First-principles data

ordered PbZr0.5Ti0.5O3 in Pmm2, no. 25, neutral Va_O center (next to 2 Zr), relative to the pure elements, supercell of 30 atoms; DFT (PBE) (remark: doubtful: it includes the strain energy of another functional's geometry); ΔEf 4.9 eV
InGaZnO4 in R3m, no. 160, neutral Va_O center (next to 1 Ga and 3 In), relative to the pure elements, supercell of 28 atoms; vdW-DF-cx (remark: doubtful: it includes the strain energy of another functional's geometry); ΔEf 4.7 eV
α-LiH2N in I-4, no. 82, neutral Va_Li center (13-fold site), relative to the pure elements, supercell of 32 atoms; DFT (r2SCAN) (remark: doubtful: it includes the strain energy of another functional's geometry); ΔEf 3.7 eV
ordered ZrGe0.5Si0.5S in P-4m2, no. 115, neutral Va_Ge center, relative to the pure elements, supercell of 24 atoms; DFT (PBE) (remark: doubtful: it includes the strain energy of another functional's geometry); ΔEf 1.7 eV
Hf2CN in R-3m, no. 166, neutral C_N center, relative to the pure elements, supercell of 28 atoms; DFT (PBEsol); ΔEf 1.9 eV
In2GaTe3 in P-3m1, neutral N interstitial, 24-atom cell, from the pure elements; SevenNet-0 (machine-learned potential); ΔEf 1.6 eV
LiPt3CdZn3 in P-4m2, no. 115, neutral Va_Zn center (next to 2 Cd, 2 Li, 6 Pt and 2 Zn), relative to the pure elements, supercell of 32 atoms; r2SCAN+SOC (remark: doubtful: it includes the strain energy of another functional's geometry); ΔEf 1.6 eV
ordered In0.5Ga0.5N in P3m1, no. 156, neutral Ga_In center, relative to the pure elements, supercell of 36 atoms; DFT (PBE) (remark: doubtful: it includes the strain energy of another functional's geometry); ΔEf -1.5 eV
Ni3IrGe2Si2 in I4mm, no. 107, neutral Si_Ge center (6-fold site), relative to the pure elements, supercell of 32 atoms; PET-OMat-S (machine-learned potential); ΔEf -0.6 eV
cubic BAs in F-43m, no. 216, neutral B_As center, supercell of 32 atoms, under arsenic-rich conditions; DFT-LDA (remark: doubtful: it includes the strain energy of another functional's geometry); ΔEf 2.9 eV
VNiSi in F-43m, neutral V vacancy, 24-atom cell, from the pure elements; DFT (PBE); ΔEf 0.3 eV
wurtzite AlAs, neutral Al_As center, supercell of 72 atoms, under aluminum-rich conditions; DFT (PBEsol); ΔEf 2.8 eV
Sr2TiTaO6 in P4/mmm, no. 123, neutral Va_O center (next to 1 Ta and 1 Ti), relative to the pure elements, supercell of 30 atoms; SevenNet-l3i5 (machine-learned potential); ΔEf 6.0 eV
ordered W0.5Mo0.5SeTe in P-6m2, no. 187, neutral Va_Te center, relative to the pure elements, supercell of 24 atoms; DFT (PBE) (remark: doubtful: it includes the strain energy of another functional's geometry); ΔEf 2.0 eV
Si2GeN4 in Imma, no. 74, neutral Va_Si center (4-fold site), relative to the pure elements, supercell of 28 atoms; PBE+D3(BJ) (remark: doubtful: it includes the strain energy of another functional's geometry); ΔEf 9.7 eV
Pd3In2PCl in R3m, no. 160, neutral Va_Cl center, relative to the pure elements, supercell of 28 atoms; PET-MAD-S 1.6 (machine-learned potential); ΔEf 1.9 eV
NiAs-type SnCu in P63/mmc, neutral Sn-on-Cu antisite, 32-atom cell, Cu-rich; DFT (PBEsol) (remark: doubtful); ΔEf 1.4 eV
CuInAl4S8 in R3m, no. 160, neutral Va_S center (next to 4 Al), relative to the pure elements, supercell of 28 atoms; SCAN (remark: doubtful: it includes the strain energy of another functional's geometry); ΔEf 4.3 eV
CdP2 in Pna2_1, no. 33, neutral Va_Cd center, supercell of 24 atoms, under phosphorus-rich conditions; DFT (PBEsol); ΔEf 2.4 eV
In2Ga4AsSb5 in Pm, no. 6, neutral Va_Sb center (site 2 of 5), relative to the pure elements, supercell of 24 atoms; DFT (PBEsol); ΔEf 2.5 eV
InTe in Fm-3m, no. 225, neutral Va_In center, supercell of 32 atoms, under tellurium-rich conditions; DFT (PBEsol); ΔEf 0.0 eV
Mn5O8 in C2/m, no. 12, neutral Va_Mn center (site 1 of 3), supercell of 26 atoms, under manganese-rich conditions; DFT (r2SCAN) (remark: doubtful: it includes the strain energy of another functional's geometry); ΔEf 4.2 eV
Ga2AlAs3 in P-4m2, no. 115, neutral Al_i center, relative to the pure elements, supercell of 24 atoms; vdW-DF2 (remark: doubtful: it includes the strain energy of another functional's geometry); ΔEf 3.9 eV
Ga3P2Sb in I-4m2, no. 119, neutral Ga_P center, relative to the pure elements, supercell of 30 atoms; DFT-LDA (remark: doubtful: it includes the strain energy of another functional's geometry); ΔEf 1.8 eV